Within HSE06@PBE, Sn4S2TeSe (space group Pm) (+1.2% (001) biaxial strain) (remark: doubtful: the step to a band edge, which was taken from another method's bands, may not hold here) is found to have a theoretical E_gap of 1.1 eV.